| crystal | space group | case | method | remark | result |
|---|---|---|---|---|---|
| Rb2LiTiCl6 | P-3m1 | (10-10) surface, 18.1 Å film | HSE | doubtful: the cells may differ in a second way, such as a distortion that only some of them made, so their differences needn't come from the stated change | minimum distance between any two atoms 2.389 Å |
| YPt4Ge | - | (001) film, about 14 Å thick (on the ordered crystal's own axes), with Lu for the outermost Y | WC | - | DOS within ~0.2 eV of EF 0.409 states/eV per atom |